Compound & Space group & Case & Method & Remark & Hole mass (harmonic mean over directions) [m_e] \\
\hline
PbNiI$_4$ & C2/m & sheet, 1 layer thick & rev-vdW-DF2 & doubtful & 0.634 \\
Rb$_4$CaCd$_3$Cl$_{12}$ & Im$\bar{3}$m & - & RPBE & - & 0.794 \\